Computed values

ReSSe, free-standing 2D crystal by PBEsol -> mean nearest-neighbour distance 2.431 Å, height difference Δz between the highest and lowest atoms 3.440 Å, unit-cell parameter a 3.067 Å, ⟨d⟩ from the Re site to its 6 NNs 2.472 Å
SnMg2Br6, free-standing 2D crystal, -0.8% biaxial strain in its plane by PBEsol -> mean nearest-neighbour distance 2.699 Å, height difference Δz between the highest and lowest atoms 3.325 Å, minimum first-shell distance around Sn 2.946 Å, longest Sn bond length in the first coordination shell 2.951 Å
orthorhombic ZnCd2Te3 in Imm2, -3% biaxial strain in the (010) plane, other dimensions held by PBEsol -> mean nearest-neighbour distance 2.639 Å, minimum first-shell distance around Zn 2.581 Å, longest Zn bond length in the first coordination shell 2.594 Å
rhombohedral NiCoLa2Se6 in R-3, +1.5% shear strain between [1-100] and [0001] by PBE -> mean nearest-neighbour distance 2.573 Å, minimum first-shell distance around Ni 2.491 Å, longest Ni bond length in the first coordination shell 2.523 Å
cubic Al3Au in Fm-3m, on the lattice of AuGa3 by PBE -> mean nearest-neighbour distance 2.893 Å, ⟨d⟩ from the Al site to its 8 NNs 2.893 Å
tetragonal AlLuLa2O6 in P4/mmm, on the lattice of La2ScAlO6 by r²SCAN -> mean nearest-neighbour distance 2.057 Å, ⟨d⟩ from the Lu site to its 6 NNs 2.022 Å
orthorhombic NbTiO4 in Pmn2_1, +2.4% biaxial strain in the (100) plane, other dimensions held by PBEsol -> mean nearest-neighbour distance 1.996 Å, minimum first-shell distance around O 1.930 Å, longest O bond length in the first coordination shell 2.100 Å
Pb6CdSe7 in R-3m, on the lattice of Pb6ZnSe7 by PBEsol -> mean nearest-neighbour distance 2.978 Å, ⟨d⟩ from the Cd site to its 6 NNs 2.842 Å
SnSe2, sheet by PBE -> mean nearest-neighbour distance 2.789 Å, height difference Δz between the highest and lowest atoms 3.452 Å, unit-cell parameter a 3.795 Å, ⟨d⟩ from the Sn site to its 6 NNs 2.789 Å
rhombohedral HfSrO3 in R3m, at 5 GPa by PBEsol (remark: doubtful) -> mean nearest-neighbour distance 2.167 Å, minimum first-shell distance around Sr 2.748 Å, longest Sr bond length in the first coordination shell 3.012 Å
tetragonal ordered Ge0.5Sn0.5O in P4mm, on the lattice of CdSnO2 by r2SCAN+rVV10 -> mean nearest-neighbour distance 2.173 Å, ⟨d⟩ from the Ge site to its 4 NNs 2.148 Å
ZrSnSe4 in P2/m, on the lattice of ZrPtSe4 by PBE+D3(BJ) -> mean nearest-neighbour distance 2.655 Å, ⟨d⟩ from the Sn site to its 6 NNs 2.692 Å
trigonal ordered W0.75Mo0.25Se1.25Te0.75 in P3m1, +3% shear strain between [11-20] and [0001] by rev-vdW-DF2 -> mean nearest-neighbour distance 2.609 Å, minimum first-shell distance around W 2.561 Å, longest W bond length in the first coordination shell 2.718 Å
tetragonal ordered SnS0.6Te0.4 in I4/mmm, on the lattice of Pb5S3Te2 by LDA -> mean nearest-neighbour distance 2.898 Å, ⟨d⟩ from the Sn site to its 6 NNs 3.046 Å
orthorhombic Sn4Ta3Zr3 in Amm2, on the lattice of Zr3Ta3Pb4 by PBE -> mean nearest-neighbour distance 2.912 Å, Sn-site bond distance averaged over the first neighbor shell 3.045 Å
tetragonal ordered Zn0.5Cd0.5O in P4/mmm, +3.6% biaxial strain in the (100) plane, other dimensions held by r²SCAN -> mean nearest-neighbour distance 2.305 Å, minimum first-shell distance around Cd 2.305 Å, longest Cd bond length in the first coordination shell 2.339 Å